First-principles data

1. O vacancy near the a-Al₂O₃/ZnO(112̄0) interface, 0.5 angstroms inside the ZnO from interface 1: HSE (remark: one site in one model; this method missed its lab check) +2/0 trap level above the ZnO valence band edge 2.12 eV